Within transition-state theory on HSE06-D3(BJ)//r2SCAN+rVV10, the reaction O-In(acac)2* + H2O → O-In(OH)(acac)* + Hacac (co-reactant's ligand exchange; following O-H* + In(acac)3 → O-In(acac)2* + Hacac; the grafted In is bonded to one O and two OH of the surface) on hydroxylated β-Ga$_{2}$O$_{3}$(010) with a terminal-OH coverage of 5.8 per nm² and a bridging-OH coverage of 5.8 per nm² (1.37 nm² slab cell) (remark: r2SCAN+rVV10 missed its lab check on barriers; a higher saddle may lie on the way; a lower path may exist; the barrier may be largely the molecule's release from another site; the reference surface relaxed to a lower form) is found to have a lg(k/s⁻¹), adsorbed state → TS, at 300 °C of -1.1 and a lg(k/s⁻¹), adsorbed state → TS, at 400 °C of 1.0.

The recoil ejection of F from the surface of HF-modified a-InGaZnO$_{4}$ (3.4 HF per nm² added to the bare surface) (1.16 nm² slab at 0 K, F launched at 6.529 eV along the outward normal from 0.90 Å below the top atom, 1 bond to substrate In, single run) was studied in r2SCAN molecular dynamics (remark: the fragment may still share charge with the slab where its flight was stopped; a learned potential made the glass), where its potential energy change at 6.73 fs equals 0.66 eV, its potential energy change at 14.03 fs equals 1.75 eV, its potential energy change at 20.78 fs equals 2.52 eV, its potential energy change at 29.66 fs equals 3.22 eV, its potential energy change at 40.16 fs equals 3.71 eV and its potential energy change at 50.66 fs equals 3.94 eV.

Within r2SCAN+rVV10//rev-vdW-DF2, the reaction Hf(CH3O)(MeCp)2(CH3)* → Hf(MeCp)2(CH3)* + CH3O* on Hf/N-terminated HfN(100) (remark: the same calculation in rev-vdW-DF2 missed its lab check) is found to have an activation energy (E$_{a}$) relative to the adsorbed reactant state of 1.01 eV and a transition-state energy relative to the gas-phase reactant of -1.83 eV.

Within HSE06, the $\mathrm{La_{Zr}}$–$\mathrm{Hf_{Zr}}$ pair in monoclinic ZrO$_{2}$ (charge 0, spin 1/2, about C1 symmetry, nucleus: Zr with 7 O at 2.03 to 2.33 Å, 3.9 Å from the atom with the most spin) (remark: a lower, rearranged state exists) is found to have a ⁹¹Zr nuclear quadrupole coupling constant (NQCC) of 23.0 MHz, an EFG asymmetry parameter η of 0.87, a net unpaired spin inside the atomic Voronoi polyhedron of 0.004 electrons, a s contribution to the site's PAW-sphere spin magnetisation of 0.001 electrons, a PAW-sphere p spin population of the atom of 0.002 electrons and a d-projected spin magnetization within the atom's PAW sphere of 0.001 electrons.